First-principles data

HfZr2TaO8 (I-42m, No. 121) by PBEsol (remark: doubtful: the cell and its end members may not have kept one structure) -> energy of mixing ΔE_mix (reference states: HfZr3O8 and HfTa3O8, both in space group I-42m) 7.596 meV/atom